First-principles data

PBE0-D3(BJ)/SMD//B3LYP-D4 gives the aqueous cleavage of the Si-O bond of SiF3-OSi(OH)F2 (a cluster model of SiO2) by HF (3 further explicit waters, etchant at 1 mol/L, associative path) (remark: this method missed its lab check) a ΔG(separated reactants → reactant complex) at 25 °C of 19.3 kJ/mol, a first transition-state free energy with respect to infinitely separated reactants (silicon–fluorine bond formation and hydrogen transfer, 25 °C) of 23.6 kJ/mol, a relative Gibbs energy of intermediate 1 (adduct, 25 °C, separated reactants = 0) of -9.9 kJ/mol, a free energy of the second transition state (formation of the Si–O bond) relative to the isolated reactants at 25 °C of 13.5 kJ/mol, a relative free energy at 25 °C of the adduct formed as the second intermediate, with the sum of the isolated reactants set to zero of 14.4 kJ/mol and an Int3 adduct free energy vs. free reactants (25 °C) of 2.5 kJ/mol.
PBE0-D3(BJ)/SMD//B3LYP-D4 predicts that Si–Ge hydrolysis (cluster: SiH(GeH₃)F-GeH₃, model for: SiGe, reagent and solvent: water) (3 further explicit waters, in pure water, associative path) (remark: this method missed its lab check) has a ΔG(separated reactants → reactant complex) at 25 °C of 23.7 kJ/mol, a relative Gibbs energy of intermediate 1 (adduct, 25 °C, separated reactants = 0) of 64.9 kJ/mol, a ΔG‡(TS2) with respect to the separated reactants for Si–Ge bond scission at 25 °C of 72.9 kJ/mol, a second-intermediate free energy referenced to the free reactants (bond broken, entering group bonded to the centre, 25 °C) of 65.3 kJ/mol and a Gibbs energy ΔG of the post-reactive complex relative to the reactants at infinite separation (25 °C) of -58.3 kJ/mol.
ωB97M-V/C-PCM//B3LYP-D4 predicts that the aqueous cleavage of the Si-O bond of Si(OH)2-O in the ring Si(OH)2O(SiH2O)2 (a cluster model of strained SiO2) by water (helped by H3PO4) (3 further explicit waters, etchant at 1 mol/L, associative path) (remark: this method missed its lab check) has a ΔG(separated reactants → reactant complex) at 25 °C of 37.8 kJ/mol, a relative Gibbs energy of TS1 (Si-O formation, 25 °C, separated reactants taken as zero) of 70.2 kJ/mol, a relative Gibbs energy of intermediate 1 (adduct, 25 °C, separated reactants = 0) of 68.3 kJ/mol, a relative free energy at 25 °C of the adduct formed as the second intermediate, with the sum of the isolated reactants set to zero of 73.6 kJ/mol, a Gibbs free energy change from the isolated reactants to the third transition state (coupled Si-O cleavage and H transfer) at 25 °C of 88.5 kJ/mol and a Gibbs energy ΔG of the post-reactive complex relative to the reactants at infinite separation (25 °C) of 15.9 kJ/mol.
LC-ωPBE-D3(BJ)/SMD//B3LYP-D4 gives the aqueous cleavage of the Si-O bond of Si(OH)F2-OSiH3 (a cluster model of SiO2) by water (helped by HF) (3 further explicit waters, etchant at 1 mol/L, associative path) (remark: this method missed its lab check) a ΔG(separated reactants → reactant complex) at 25 °C of 19.5 kJ/mol, a relative Gibbs energy of TS1 (Si-O formation, 25 °C, separated reactants taken as zero) of 46.2 kJ/mol, a relative Gibbs energy of intermediate 1 (adduct, 25 °C, separated reactants = 0) of 28.9 kJ/mol, a relative Gibbs energy of TS2 (3 H transfers, 25 °C, separated reactants = 0) of 45.5 kJ/mol, a relative free energy at 25 °C of the adduct formed as the second intermediate, with the sum of the isolated reactants set to zero of 37.4 kJ/mol and a G(TS3, H transfer) − G(isolated reactants) at 25 °C of 50.6 kJ/mol.
PBE0-D3(BJ)/SMD//B3LYP-D4 gives Si–Ge hydrolysis (cluster: SiH(OH)₂-GeH₃, model for: SiGe, reagent and solvent: water) (3 further explicit waters, in pure water, associative path) (remark: this method missed its lab check) a ΔG(separated reactants → reactant complex) at 25 °C of 4.1 kJ/mol, a relative Gibbs energy of intermediate 1 (adduct, 25 °C, separated reactants = 0) of 53.1 kJ/mol, a ΔG‡(TS2) with respect to the separated reactants for Si–Ge bond scission at 25 °C of 77.0 kJ/mol, a second-intermediate free energy referenced to the free reactants (bond broken, entering group bonded to the centre, 25 °C) of 59.5 kJ/mol, a relative free energy ΔG of the bond-cleaved intermediate Int3 bearing a new group on the centre at 25 °C (separated reactants taken as zero) of 46.6 kJ/mol and a Gibbs energy ΔG of the post-reactive complex relative to the reactants at infinite separation (25 °C) of -72.7 kJ/mol.
ωB97M-V/C-PCM//B3LYP-D4 predicts that HF₂⁻-mediated Ge–Ge scission of GeH(SiH₃)₂-GeH₃ (a cluster representing SiGe) in aqueous medium (3 further explicit waters, etchant at 1 mol/L, direct path with no adduct) (remark: this method missed its lab check) has a ΔG(separated reactants → reactant complex) at 25 °C of 40.7 kJ/mol, a G(TS1) − G(separated reactants) for Ge-F formation and Ge-Ge cleavage at 25 °C of 163.5 kJ/mol, a ΔG of the intermediate vs. separated reactants (bond broken, new group bound to the center, 25 °C) of 145.9 kJ/mol and a Gibbs energy ΔG of the post-reactive complex relative to the reactants at infinite separation (25 °C) of 48.9 kJ/mol.
r2SCAN-D4/SMD//B3LYP-D4 predicts that the OH⁻-induced splitting of the Si–N bond of the water-solvated silicon nitride cluster Si(OH)₂F-NHSiH₃ (3 further explicit waters, etchant at 1 mol/L, associative path) (remark: this method missed its lab check) has a ΔG(separated reactants → reactant complex) at 25 °C of -25.1 kJ/mol, a Gibbs energy change at 25 °C on going from the separated reactants to transition state 1 (Si-O formation accompanied by 2 H transfers) of 24.7 kJ/mol, a relative Gibbs energy of intermediate 1 (adduct, 25 °C, separated reactants = 0) of -21.4 kJ/mol, a TS2 free energy referenced to the free reactants (H-transfer step, T = 25 °C) of 5.2 kJ/mol, a relative free energy at 25 °C of the adduct formed as the second intermediate, with the sum of the isolated reactants set to zero of 2.9 kJ/mol and an Int3 adduct free energy vs. free reactants (25 °C) of -12.3 kJ/mol.
ωB97M-V/SMD//B3LYP-D4 gives the aqueous oxidation of the Si-Si bond of SiH-Si across the dimer of a nine-atom cage cut from Si(100) and capped with H (a cluster model of silicon) by peracetic acid (3 further explicit waters, etchant at 1 mol/L, one-step oxidation) (remark: this method missed its lab check) a ΔG(separated reactants → reactant complex) at 25 °C of 24.4 kJ/mol, a Gibbs energy of the transition state relative to the separated reactants (2 Si-O bonds form, Si-Si breaks, O-O breaks and 4 H transfers, 25 °C) of 111.1 kJ/mol and a Gibbs energy ΔG of the post-reactive complex relative to the reactants at infinite separation (25 °C) of -454.9 kJ/mol.
ωB97M-V/C-PCM//B3LYP-D4 predicts that the reaction of the OH⁻ anion with GeH(SiH₃)(OH)–SiH₃ (model compound for SiGe) that cleaves the Ge–Si linkage in water (3 further explicit waters, etchant at 1 mol/L, associative path) (remark: this method missed its lab check) has a ΔG(separated reactants → reactant complex) at 25 °C of 8.7 kJ/mol, a first transition-state free energy with respect to infinitely separated reactants (germanium–oxygen bond formation and hydrogen transfer, 25 °C) of 30.8 kJ/mol, a relative Gibbs energy of intermediate 1 (adduct, 25 °C, separated reactants = 0) of 24.7 kJ/mol, a ΔG‡(TS2) with respect to the separated reactants for Ge–Si bond scission at 25 °C of 70.0 kJ/mol, a second-intermediate free energy referenced to the free reactants (bond broken, entering group bonded to the centre, 25 °C) of 65.4 kJ/mol and a G(TS3, H transfer) − G(isolated reactants) at 25 °C of 78.3 kJ/mol.
LC-ωPBE-D3(BJ)/SMD//B3LYP-D4 predicts that the aqueous cleavage of the Si-O bond of Si(OH)3-OSi(OH)F2 (a cluster model of SiO2) by HF2⁻ (3 further explicit waters, etchant at 1 mol/L, associative path) (remark: this method missed its lab check) has a ΔG(separated reactants → reactant complex) at 25 °C of -0.6 kJ/mol, a relative Gibbs energy of TS1 (Si-F formation, 25 °C, separated reactants taken as zero) of 30.3 kJ/mol, a ΔG of the adduct intermediate with respect to the separate reactants at 25 °C of 10.8 kJ/mol, a ΔG(separated reactants → TS2) for Si–O bond cleavage with transfer of hydrogen at 25 °C of 38.9 kJ/mol and a Gibbs energy ΔG of the post-reactive complex relative to the reactants at infinite separation (25 °C) of -5.9 kJ/mol.
r2SCAN-D4/SMD//B3LYP-D4 predicts that the aqueous cleavage of the Si-O bond of Si(OH)3-OSiH3 (a cluster model of SiO2) by OH⁻ with N(CH3)4⁺ (3 further explicit waters, etchant at 1 mol/L, its parts already together, associative path) (remark: this method missed its lab check) has a ΔG(separated reactants → reactant complex) at 25 °C of -26.8 kJ/mol, a relative Gibbs energy of TS1 (Si-O formation, 25 °C, separated reactants taken as zero) of 26.6 kJ/mol, a ΔG of the adduct intermediate with respect to the separate reactants at 25 °C of 4.8 kJ/mol, a ΔG‡(TS2) with respect to the separated reactants for Si–O bond scission at 25 °C of 20.6 kJ/mol and a Gibbs energy ΔG of the post-reactive complex relative to the reactants at infinite separation (25 °C) of -32.6 kJ/mol.
r2SCAN-D4/SMD//B3LYP-D4 predicts that the cleavage of the In–P bond by HCl in water for the InCl₂(H₂O)-PH₂ cluster model of InP (3 further explicit waters, etchant at 1 mol/L, its parts already together, a path on which the metal first binds the new group) (remark: this method missed its lab check; includes the metal's uptake of water; the metal may hold too few waters) has a ΔG(separated reactants → reactant complex) at 25 °C of 14.7 kJ/mol, a relative Gibbs energy of TS1 (In-Cl formation, 25 °C, separated reactants taken as zero) of 22.8 kJ/mol, a G(first intermediate) − G(separated reactants) at 25 °C (intermediate with the bond intact and a new non-water group on the metal) of -17.4 kJ/mol, a TS2 free energy referenced to the free reactants (H-transfer step, T = 25 °C) of 23.1 kJ/mol, a Gibbs free energy of the second intermediate (bond intact, new non-water ligand on the metal) relative to the separated reactants at 25 °C of -24.6 kJ/mol and a Gibbs free energy of TS3 (In-P bond cleavage) relative to the separated reactants at 25 °C of -6.1 kJ/mol.